Computed values

AlInAg2Sc4 (space group R-3m, No. 166) / PET-OMat-S (machine-learned potential) / C44: 27.52 GPa / Voigt-Reuss-Hill Poisson ratio ν_VRH: 0.314 / longitudinal acoustic velocity (polycrystalline average): 4.685 km s⁻¹ / transverse elastic wave velocity in the polycrystal: 2.438 km s⁻¹ / Debye temperature from elastic wave velocities: 294.6 K
Sn2AgNi3Sb(0 1 0) (space group Cm, No. 8), d_slab = 6.2 Å / HSE06 hybrid DFT / work function: 4.4 eV
Ru4MnV5 (space group P4/mmm, No. 123) / SevenNet-0 (machine-learned potential) (remark: without LO-TO splitting) / highest-frequency Γ mode without LO–TO splitting: 266 cm⁻¹
WCo3 (space group Pmmn), (100) surface, 8.1 Å film / DFT (PBEsol) / magnetic moment: 0.4 μB per atom